At the HSE06 hybrid DFT level, neutral antisite Te on the Zn sublattice (next to 1 Se and 3 Te) in ordered ZnSe$_{0.5}$Te$_{0.5}$ (space group R3m) (28-atom cell) shows a calculated widest DOS gap near the Fermi level E$_F$ of 1.163 eV and a calculated electronic gap between occupied and empty levels of 1.163 eV. When undoped ZnSe0.5Te0.5 (alloy, F-43m) is measured, the band gap is 2.12 eV. According to HSE06 hybrid DFT, the (001) surface of TlBeBr$_3$ (space group C2/m) (10.8 Å film) has a valence band maximum below the vacuum level of 7.3 eV. According to PET-OMat-S (machine-learned potential), Mn at the Ag position in AlAgSiSe$_4$ (space group I$\bar{4}$) (1 in 5) has a substitutional energy of 0.2 eV. At the HISS level, the (001) surface of Bi$_2$SnBa$_2$ (space group Immm) (15.3 Å film) shows a density of states within about 0.2 eV of the Fermi energy of 0.463 states/eV per atom.